Computed values

| formula | symmetry | case | method | volume [Å³/atom] |
|---|---|---|---|---|
| CuLi<sub>4</sub>NBrCl | Imm2 | +1% (010) biaxial strain | WC | 16.6 |
| In<sub>4</sub>SSe | C2/m | - | r²SCAN+rVV10 | 25.7 |
| AlRhF6 | R-3 | - | PET-MAD-S 1.6+D3(BJ) (machine-learned potential) | 10.9 |
| Ba<sub>4</sub>OSe<sub>3</sub> | R-3m | - | DFT-LDA | 29.9 |